DFT results

With HSE06-D3(BJ)//r2SCAN+rVV10, we obtain for the reaction O-H* + Hf(NO3)4 → O-Hf(NO3)3* + HNO3 at a full inhibitor layer of acetic acid (bound by AcOH + OH* → C2H3O2* + H2O; 3.4 per nm²), less one molecule per cell, on amorphous SiO2 surface with an OH density of 4.1 nm⁻² (1.45 nm² supercell) (remark: not checked against measurements; one patch of a glass that a learned potential made; the slab has a lower form) a transition-state energy (relative to the separated reactants) of -0.48 eV, an activation barrier (from the adsorbed state) of 0.76 eV, a shift of the transition-state energy by the inhibitor (inhibited less uninhibited surface, each at its best site) of -0.13 eV, a reaction energy (from the separated reactants to the adsorbed products) of -0.52 eV and a reaction energy (from the separated reactants to the separated products) of -0.17 eV.